First-principles data

As on Ga's site with added H near the interface of Al2O3 on As-terminated In0.5Ga0.5As(001), 5.5 Å into the In0.5Ga0.5As from its upper (001) interface with Al2O3, arsenic-terminated (interface 1) by HISS (remark: one site in one model; the passivant doesn't stay bonded at the defect; the same calculation in HSE06 missed its lab check) => transition level above valence band of In0.5Ga0.5As (+1/-1) 0.83 eV